Compound	Space group	System	Theory	Remark	Result
RbAuS2	P4/mbm, tetragonal	-	mTASK	doubtful	directional harmonic mean hole mass ⟨1/m_h*⟩⁻¹ 1.132 m₀
Mg3ZnO4	P4/mmm, tetragonal	-	r2SCAN meta-GGA	-	calculated density 4.476 g/cm^3; nearest-neighbor distance averaged over all atoms 2.098 Å; unit-cell edge length a 2.984 Å; cell length c 8.430 Å; smallest separation between any zinc atom and another atom 2.110 Å
CaZrCu2	P4/mmm	on the lattice of CaZrIr2	DFT (PBEsol)	-	electronic density of states near the Fermi level (within about 0.2 eV) 0.856 states/eV per atom; ħω_p (directional average) 4.347 eV; ħω_p,ab 5.032 eV; direction-averaged ρλ 10.08 10⁻¹⁶ Ω m²; (ρλ)_ab 7.658 10⁻¹⁶ Ω m²
HfTi2Fe3Al6	Imm2, orthorhombic	-	rev-vdW-DF2	-	calculated band-gap energy 0.44 eV
SrGaAlS4	P4/nbm, tetragonal	on the lattice of SrGaAlSe4	DFT (PBEsol)	without LO-TO splitting	highest phonon wavenumber at q = 0 (without LO–TO splitting) 461 cm^-1
LaIr	R-3m, rhombohedral	-	DFT-LDA	doubtful: it includes the strain energy of another functional's geometry	E_f -0.41 eV/atom
In3AlAs2Sb2	P3m1, trigonal	+2% uniaxial strain along [0001], other dimensions held	r2SCAN meta-GGA	-	nearest-neighbor distance averaged over all atoms 2.668 Å; minimum first-shell distance around Sb 2.778 Å; maximum distance from Sb to its first-shell neighbors 2.873 Å
Bi2In2S5O	P1, triclinic	-0.75% biaxial strain in the (010) plane	DFT (PBEsol)	-	calculated band-gap energy 1.17 eV
BeZn4Se2Te3	Cm	-	r²SCAN+rVV10	-	calculated lowest direct bandgap 1.721 eV
Na2B2ZrO6	R-3m, rhombohedral	-	r2SCAN meta-GGA	-	CBM effective mass 0.80 m₀
CaWSe4	I41/a, tetragonal	-	TASK	-	directional harmonic mean hole mass ⟨1/m_h*⟩⁻¹ 0.896 m₀
barium zirconium sulfide (BaZrS3)	C2/m, monoclinic	-	r2SCAN meta-GGA	without LO-TO splitting	highest phonon wavenumber at q = 0 (without LO–TO splitting) 366 cm^-1
Cu3Ir4Si2	P-3m1, trigonal	-	HISS	-	atomic volume 12.5 A^3/atom
wurtzite-derived beryllium silicon nitride	-	-1.6% biaxial strain in the (001) plane	PET-OMat-S (machine-learned potential)	-	ΔE vs. the undeformed cell 8.271 meV atom⁻¹; mean in-plane stress (negative in compression) -9.982 GPa
La2Co8AlGa	Immm, orthorhombic	-	r2SCAN meta-GGA	-	electronic density of states near the Fermi level (within about 0.4 eV) 0.834 states/eV per atom; spin polarization near the Fermi level -33.62 %; ω_max(Γ) of the simulation cell 294.2 cm^-1; largest on-site spin moment 1.807 Bohr magnetons; excess enthalpy over a mechanical mixture of Cmmm LaCo4Al and Cmmm LaCo4Ga -0.300 meV atom⁻¹
cobalt distannide (CoSn2)	I4/mcm, tetragonal	-1.2% uniaxial strain along [100]	PET-OMat-S (machine-learned potential)	-	ΔE vs. the undeformed cell 1.337 meV atom⁻¹; longitudinal stress in uniaxial tension (+) or compression (−) -1.971 GPa